Calculated properties

With r2SCAN+rVV10//rev-vdW-DF2, we obtain for AlO adsorbed on Mo(111) (remark: the same calculation in rev-vdW-DF2 missed its lab check) an E_form (ref. Al(s), H2O(g), H2(g)) of -2.89 eV.
Calculations on an interstitial O2 molecule in amorphous InGaZnO4 of low density (5.24 g/cm³) (at a site beside a void where it rests at charge 0 as a triplet O2 molecule, with O bonded to no metal, and O bonded to no metal, Fermi level at the conduction band minimum, against O2 gas) with HSE06 (remark: a learned potential made the glass; not checked against measurements, and a related check on crystals missed; without dispersion; one site in one model) yield an E_form, charge state 0 of 0.03 eV, an E_form, charge state -1 of -0.22 eV and an E_form, charge state -2 of -0.57 eV.
Calculations on NH2NH on O/Ru(0001) at an O precoverage of 5.9 atoms/nm² (1.02 nm² cell) with rev-vdW-DF2 (remark: this method missed its lab check on clean surfaces) yield an E_f (vs. NH3(g), H2(g)) of 0.12 eV and an adsorption energy difference from the bare surface (positive if weaker) of 0.08 eV.
Calculations on CCCCC adsorbed on the Ir (111) facet with rev-vdW-DF2 (remark: this method missed its lab check) yield an E_f (vs. CH4(g), H2(g)) of 8.87 eV.
Calculations on Ti(CH3)Cl2 on a C54 TiSi2(131) surface terminated by both Si and Ti atoms (indexed with a < b < c) with RPBE//rev-vdW-DF2 (remark: the same calculation in rev-vdW-DF2 missed its lab check) yield a formation energy relative to Ti(s), CH4(g), HCl(g) and H2(g) of -3.83 eV.
Calculations on Al(N(CH3)2)2 adsorbed on the Al-terminated Al3Ta(110) surface with RPBE//rev-vdW-DF2 (remark: the same calculation in rev-vdW-DF2 missed its lab check) yield a formation energy relative to Al(s), CH4(g), NH3(g) and H2(g) of 3.41 eV.
Calculations on N on O's site in amorphous In-Ga-Zn oxide (In:Ga:Zn = 5:1:3) (at an O site originally bonded to Zn at 1.90 Å, Zn at 2.10 Å, In at 2.11 Å, In at 2.15 Å, Fermi level at the conduction band minimum, against ½N2 and ½O2) with HISS (remark: a learned potential made the glass; not checked against measurements, and a related check on crystals missed; one site in one model) yield an E_form, charge state +1 of 5.89 eV and an E_form, charge state -1 of 3.88 eV.
With rev-vdW-DF2, we obtain for nitrogen adatom on carbon-precovered rhodium (111) (4.0 × 10¹⁴ C atoms/cm²) (1.01 nm² cell) (remark: this method missed its lab check on clean surfaces) an E_f (vs. NH3(g), H2(g)) of 0.84 eV and an adsorption energy difference from the bare surface (positive if weaker) of 0.49 eV.
With optB86b-vdW on r2SCAN geometries, we obtain for a V_{Hf}^{0} center in cubic HfN (Fm-3m, no. 225) (remark: not checked against measurements) an E_f (bulk Hf reference) of 1.97 eV.
Calculations on AlH(N(CH3)3) adsorption on Al/Ni-terminated NiAl(110) with r2SCAN+rVV10//rev-vdW-DF2 (remark: the same calculation in rev-vdW-DF2 missed its lab check) yield a formation energy relative to Al(s), CH4(g), NH3(g) and H2(g) of 1.23 eV.
With HSE06, we obtain for the F-for-O substitution in amorphous Ga-Zn oxide with 1 Ga to every 5 Zn (at an O site originally bonded to Zn at 1.90 Å, Zn at 1.95 Å, Zn at 1.99 Å, Zn at 2.06 Å, Fermi level at the conduction band minimum, against ½F2 and ½O2) (remark: a learned potential made the glass; not checked against measurements; one site in one model) an E_form, charge state +1 of -0.29 eV.
Calculations on N on O's site in amorphous In-Zn oxide (In:Zn = 1:5) (at an O site originally bonded to Zn at 1.93 Å, Zn at 1.99 Å, Zn at 2.04 Å, Zn at 2.07 Å, Fermi level at the conduction band minimum, against ½N2 and ½O2) with HSE06 (remark: a learned potential made the glass; not checked against measurements, and a related check on crystals missed; one site in one model) yield an E_form, charge state +1 of 4.97 eV and an E_form, charge state -1 of 4.46 eV.
With RPBE//rev-vdW-DF2, we obtain for Mo((CH3)3CN) adsorbed on Si-terminated hexagonal MoSi2(10-11) (remark: the same calculation in rev-vdW-DF2 missed its lab check) a formation energy relative to Mo(s), CH4(g), NH3(g) and H2(g) of 3.86 eV.
Calculations on Cu(cyclo[CH2CH2CHCHCH2CHCHCH])(hfac) adsorbed on Al-terminated θ-CuAl2(001) (hfac: hexafluoroacetylacetonate) with rev-vdW-DF2 (remark: this method missed its lab check; a pose with a barely broken bond is lower; some starts fell apart, so it may be short-lived) yield a formation energy (reference states: Cu(s), CH4(g), H2O(g), HF(g), H2(g)) of 14.85 eV.